CaRuCoSi2 (I-4m2), (100) surface, 6.0 Å film / DFT (PBEsol) / work function 4.26 eV
CoCr4Fe3Mn3Si5 (R3m, #160) / DFT (r2SCAN) (remark: doubtful) / calculated band gap 0.00 eV
Al6As7B (R3m, #160) / hybrid DFT (HSE06) / calculated widest gap near the Fermi level 1.086 eV / calculated gap between filled and empty levels 1.086 eV
Ti-Mn-Cu compound Ti8MnCu3 (P4/mmm, #123), Pt_Cu defect (site 1 of 2), 1 of 12 replaced / DFT (PBEsol) / substitution energy -1.72 eV
Ta2CN (P-6m2), (11-20) surface, 4.5 Å film / DFT (r2SCAN) (remark: doubtful) / density of states within about 0.2 eV of the Fermi level 0.663 states/eV per atom
Mg-Pd-Sn compound Mg5Pd4Sn (P4/mmm, #123), (110) slab, t_film = 8.8 Å / hybrid DFT (HSE06) / calculated band gap 0.00 eV
Mn-Pt-Ni compound MnPt2Ni9, (0001) surface slab, around 12 Å thick, {111} surface in the parent cubic setting / DFT (r2SCAN) / density of states within about 0.2 eV of the Fermi level 0.662 states/eV per atom / spin polarisation near the Fermi level -66.72 % / largest spin moment on one atom 3.784 μB
AlAsGeSr2 (P2_1/m, #11), (100) slab, t_film = 14.6 Å / hybrid DFT (HSE06) / mean distance to the nearest neighbour 2.679 Å / distance between the film's outermost nuclei 12.62 Å / shortest distance between two atoms 2.362 Å
Ga8Se3S5 (Cm) / PET-MAD-S 1.6+D3(BJ) (machine-learned potential) / energy of formation -0.78 eV/atom
Ba-Mg-Au compound Ba2MgAu (R3m, #160) / DFT (r2SCAN) / density of states within about 0.4 eV of the Fermi level 0.946 states/eV per atom
K2Sb2SeTe3 (P1, #1), neutral Se_Te defect (site 2 of 3), supercell size: 32 atoms, reference: pure elements / DFT (LDA) / defect formation energy -0.38 eV
Fe-Ga compound FeGa3 (P4_2/mnm, #136), Re_Ga defect (3-fold site), 1 of 24 replaced / DFT (PBEsol) / substitution energy 2.79 eV
Ta2TiC3 (tantalum titanium carbide) (P-3m1, #164) / DFT (LDA) / density of states within about 0.4 eV of the Fermi level 0.311 states/eV per atom
Ir-Co-Ni compound IrCo6Ni5 (Cmmm, #65), Cu_Co defect (next to 4 Co, 2 Ir and 6 Ni), 1 of 18 replaced / DFT (PBEsol) / density of states within about 0.4 eV of the Fermi level 1.205 states/eV per atom / spin polarisation near the Fermi level -49.53 % / net spin moment of the cell 39.38 μB / largest spin moment on one atom 1.716 μB
IO6PtRb (P312, #149), (11-20) slab, t_film = 7.8 Å / hybrid DFT (HSE06) / surface energy 1.13 J/m2
NbVMo2B4 (niobium vanadium molybdenum boride) (Amm2, #38), (010) slab, t_film = 4.7 Å / DFT (PBEsol) / surface energy 4.23 J/m2